{"compound": "Nb3CN2", "space_group": "Immm", "system": "(010) surface, 8.9 Å film", "method": "DFT (PBE)", "surface energy [J m-2]": 1.27}